Calculated properties

Compound & Space group & System & Functional & Remark & Highest Γ-point phonon frequency [cm^-1] \\
\hline
InGa2SbAs4 & Pmm2 & on the lattice of InGa2AlAs4 & r2SCAN & without LO-TO splitting & 283 \\
Rb$_{2}$SnF$_{2}$Cl$_{4}$ & C2/m, no. 12 & lattice fixed to that of Rb$_{2}$GeF$_{2}$Cl$_{4}$ & PBEsol & without LO-TO splitting & 516 \\
TiPt2Al & Fm-3m & - & optB88-vdW & without LO-TO splitting & 257 \\
Au$_{2}$SnSb & R$\bar{3}$m, no. 166 & - & PBEsol & without LO-TO splitting & 119 \\